Calculated properties

With PBEsol, we obtain for tetragonal ordered MgHf₀.₅Zr₀.₅Cu₂ in #123 a ΔHf of -0.16 eV atom⁻¹.